Al2AsP (space group P3m1)
functional: PBE+D3
min. optical phonon freq. at Γ (imag. as negative): 87.31 cm^-1

Sn2GePb5 (space group Pmm2)
functional: PET-OMAD-S (machine-learned potential)
min. optical phonon freq. at Γ (imag. as negative): 14.28 cm^-1

TiGa (space group P4/nmm)
functional: LDA
min. optical phonon freq. at Γ (imag. as negative): -41.91 cm^-1

InGaAs2 (space group P3m1), (11-20) in-plane biaxial strain of -0.75%
functional: PBEsol
min. optical phonon freq. at Γ (imag. as negative): 41.23 cm^-1